First-principles data

| Compound | Symmetry | Case | Functional | Remark | Result | experimental value |
|---|---|---|---|---|---|---|
| TaSiTe | P4/nmm | - | r2SCAN+rVV10 | - | volume 21 Å³ per atom | - |
| BaAcO₂Br | I4mm | - | DFT-PBEsol | - | volume 24 Å³ per atom | - |
| Rb₂LiBi | Cmcm | - | DFT-PBEsol | without LO-TO splitting | highest zone-center phonon frequency 407 cm⁻¹ | - |
| CsMg₂Cd₂As₃ | P4mm | - | DFT-PBEsol | - | volume 27 Å³ per atom | - |
| ordered Hg₀.₂₅Zn₀.₇₅S | Cm | - | DFT (LDA) | - | theoretical band gap 1.3 eV | - |
| Sr2YAgSe4 | P2/m | at 4 GPa | DFT-PBEsol | doubtful | mean electronic relative permittivity 7.602; long-wavelength refractive index (mean over directions) 2.757 | - |
| SnGeSiO₆ | P312 | (0001) biaxial strain, ε = -1.5% | DFT-r2SCAN | - | static dielectric constant 11 | - |
| Ga₂Se₃ | I4₁md | - | PBEsol+D3(BJ) | - | theoretical band gap 1.7 eV | Ga2Se3 (β, Cc): band gap 2.04 eV (77 K, indirect, electroabsorption) |